Simulation summary

amorphous Ga-Zn oxide (Ga:Zn = 5:1), Ga atom (bonded to 4 O at 1.82 to 1.91 Å), defect-free, quenched sample 4
functional: DFT (r2SCAN)
remark: such values missed their lab check; a learned potential made the glass
⁷¹Ga quadrupole coupling constant (C_Q): 15.8 MHz
asymmetry parameter η of the electric field gradient tensor: 0.79

a-Ga-Zn-O (cation ratio Ga:Zn = 2:1), Ga atom (bonded to 4 O; 3.99 Å from the defect) at an O vacancy (charge 0; the missing O was bonded to 2 Ga and 1 Zn; nearest metals Ga at 1.5 Å, Ga at 1.6 Å, Zn at 3.3 Å, Ga at 3.3 Å and Ga at 3.5 Å)
functional: LAK on r²SCAN geometries
remark: such values missed their lab check; a learned potential made the glass
⁷¹Ga quadrupole coupling constant (C_Q): 19.7 MHz

a-In-Ga-O (cation ratio In:Ga = 1:5), Ga atom (bonded to 4 O; 2.60 Å from the defect) at interstitial H (charge +1; as a hydroxyl; nearest metals Ga at 2.5 Å, Ga at 2.6 Å, In at 2.8 Å, Ga at 2.8 Å and In at 2.9 Å)
functional: LAK on r²SCAN geometries
remark: such values missed their lab check; a learned potential made the glass
⁷¹Ga quadrupole coupling constant (C_Q): -28.5 MHz

amorphous Ga2O3, Ga atom (bonded to 5 O at 1.86 to 2.04 Å), undefected host, quenched structure no. 7
functional: HSE06 on r²SCAN geometries
remark: such values missed their lab check; a learned potential made the glass
⁷¹Ga quadrupole coupling constant (C_Q): -28.0 MHz

amorphous 3:2:1 indium-gallium-zinc oxide, Ga atom (bonded to 4 O at 1.82 to 1.90 Å), undefected host, quenched structure no. 8
functional: HSE06 on r²SCAN geometries
remark: such values missed their lab check; a learned potential made the glass
⁷¹Ga quadrupole coupling constant (C_Q): 22.1 MHz

amorphous 1:3:2 indium-gallium-zinc oxide, Ga atom (bonded to 5 O at 1.89 to 1.98 Å), undefected host, quenched structure no. 6
functional: DFT (r2SCAN)
remark: such values missed their lab check; a learned potential made the glass
⁷¹Ga quadrupole coupling constant (C_Q): 14.6 MHz
asymmetry parameter η of the electric field gradient tensor: 0.58

amorphous In-Ga-Zn oxide (In:Ga:Zn = 2:3:1), Ga atom (bonded to 4 O at 1.80 to 1.94 Å), defect-free, quenched sample 5
functional: DFT (r2SCAN)
remark: such values missed their lab check; a learned potential made the glass
⁷¹Ga quadrupole coupling constant (C_Q): 26.1 MHz
asymmetry parameter η of the electric field gradient tensor: 0.55